First-principles data

bare Si(100), with buckled dimers (p(2×2)), C atom (bonded to 3 H and Si; one of 3 alike) of intact adsorbed SiMe3Cl, coverage 0.85 per nm² | r2SCAN on r2SCAN+rVV10 geometries (remark: at best metastable, as a reacted form is lower) | ground-state Bader charge of C -0.78 e | QTAIM charge of C in the presence of the core hole, including the hole's charge -1.43 e | Bader electrons gained by the adsorbate upon core-hole creation (overestimates the charge transfer) 0.14 | spread of initial-state C 1s binding-energy shifts over like sites (maximum minus minimum) 0.23 eV
isolated neutral S–Y atom pair, lowest state identified, spin-unrestricted SCF | scalar-relativistic r2SCAN | number of unpaired electrons (n$_{α}$ − n$_{β}$) at r = 1.8 Å 1 | number of unpaired electrons (n$_{α}$ − n$_{β}$) at r = 2 Å 1
amorphous In-Zn oxide (In:Zn = 2:1), O atom (of a hydroxyl; neighbours Zn at 2.06 Å (which has 4 O), In at 2.23 Å (6 O), In at 2.31 Å (6 O); H at 0.980 Å; 0.98 Å from the defect) at interstitial H (charge +1; as a hydroxyl; nearest metals In at 2.6 Å, Zn at 2.6 Å, In at 2.7 Å, In at 3.1 Å and In at 3.2 Å) | LAK on r2SCAN geometries (remark: such values missed their lab check; a learned potential made the glass; includes a lasting rearrangement of the glass) | electric quadrupole coupling constant C_Q of the O-17 nucleus -5.85 MHz | quadrupolar asymmetry 0.12
amorphous In-Ga-Zn oxide (In:Ga:Zn = 2:1:3), H atom (neighbours Zn at 1.83 Å (which has 4 O), Zn at 1.88 Å (4 O); nearest O at 2.20 and 2.26 Å) with the most spin in its sphere at interstitial H (charge 0; as H on metal; nearest metals Zn at 1.8 Å, Zn at 1.9 Å, Zn at 2.6 Å, Ga at 2.6 Å and Zn at 3.0 Å) | HSE06 on r2SCAN geometries (remark: a learned potential made the glass; the structure isn't a minimum in HSE06; this form is never the stable one in HSE06) | isotropic hyperfine coupling a$_{iso}$(¹H) 1000 MHz | principal ¹H hyperfine coupling constant of least magnitude 999 MHz | principal value of A(¹H) with the second-largest magnitude 1000 MHz | ¹H hyperfine interaction along the principal axis of strongest coupling 1001 MHz
bare amorphous HfO2, ligand transfer O* + COF2 → O-COF* + F*, which hands F to a top Hf atom (originally bonded to 5 O), 1.19 nm² cell | rev-vdW-DF2//r2SCAN+rVV10 (remark: not checked against measurements; one patch of a glass that a learned potential made) | activation barrier relative to the adsorbed state 0.05 eV | energy of the transition state relative to the isolated reactants -1.79 eV | backward reaction barrier 1.11 eV
a-InZnO (In:Zn = 1:3), O atom (bonded to 1 In and 3 Zn at 1.93 to 2.11 Å), quenched structure 1, no defects | r2SCAN with semicore states (remark: such values missed their lab check; a learned potential made the glass) | electric quadrupole coupling constant C_Q of the O-17 nucleus 4.50 MHz
CH3C(C)CHC(CH)CH3 adsorbed on Ru(0001) | rev-vdW-DF2 | net Bader charge of the adsorbate -0.89 e | work function change upon adsorption at one adsorbate per 1.02 nm² -0.96 eV | harmonic ν$_{max}$ of the adsorbate 3022 1/cm
Ir(111), with a quarter layer of O in fcc hollows (2×2), Cl atom (bonded to Si, and to Ir of the surface) of intact adsorbed Si2Cl6, coverage 0.98 per nm² | RPBE ΔSCF on r2SCAN+rVV10 geometries (remark: not checked against measurements; at best metastable, as a reacted form is lower) | BE(Cl 2p3/2) + Φ(adsorbate-free surface) − BE(Cl 2p3/2, Cl bonded to Si in Si$_{2}$Cl$_{6}$ gas) -1.28 eV